First-principles data

Crystal	Symmetry	Functional	Result
MgIrGa	I4mm	r2SCAN	free-carrier plasma frequency 3.15 eV; v_F,rms 4.12 ×10⁵ m/s; resistivity–mean free path product (ρλ) 25.7 ×10⁻¹⁶ Ω m²; ħω_p,min 2.83 eV; maximum Drude plasma frequency 3.69 eV; ρλ product along the best axis 24.2 ×10⁻¹⁶ Ω m²
orthorhombic Sc₄In₃Si	Pmm2, #25	r2SCAN	Sc 3d electron count per atom (filled states) 1.8; Sc 3d-band center vs. E_F (occupied states) -1.36 eV; In 5s electron count per atom (filled states) 1.2; In 5s-band center vs. E_F (occupied states) -5.77 eV; In 5p electron count per atom (filled states) 2.6; In 5p-band center vs. E_F (occupied states) -2.25 eV
TlCoTc2O8	C2/m	r2SCAN+U	average partial charge on thallium by Bader partitioning 0.89 e; average partial charge on cobalt by Bader partitioning 1.48 e; average partial charge on technetium by Bader partitioning 2.50 e; average partial charge on oxygen by Bader partitioning -0.92 e
LaCo6Ga6	Immm	r2SCAN	La 5d electron count per atom (filled states) 2.6; La 5d-band center vs. E_F (occupied states) -3.00 eV; La 4f electron count per atom (filled states) 0.2; La 4f-band center vs. E_F (occupied states) -1.85 eV; Co 3d electron count per atom (filled states) 7.7; Co 3d-band center vs. E_F (occupied states) -2.71 eV